formula, symmetry, case, method, average DOS within approximately ±0.4 eV of the Fermi level [states/eV per atom]
Y6ZnTe2, P-62m, "neutral Y vacancy (11-fold site), 27-atom cell", GGA-PBEsol, 1.099
hexagonal HfZr6In, P-6m2, "Ta replacing Zr (site 1 of 2), Ta doping level: 5.56%", DFT-LDA, 1.055
La3Ag2Al7, R-3m, "Pb substituting for Ag, 1 in 8", GGA-PBEsol, 0.405
orthorhombic La2Cu4AlSn3, C222, "Ga replacing Sn (4-fold site), 1 out of 9", r²SCAN+SOC, 0.389